Calculated properties

With r2SCAN, we obtain for I trapped at a vacancy of Rh in RhAl (Pm-3m) (remark: not checked against measurements; the small cell strains the interstitial, raising its energy) a log₁₀ c_v for 50% I trapping at 100 °C (c_v in vacancies per host atom) of -86.1, a log₁₀ c_v for 50% I trapping at 400 °C (c_v in vacancies per host atom) of -47.7 and a log₁₀ c_v for 50% I trapping at 800 °C (c_v in vacancies per host atom) of -29.8.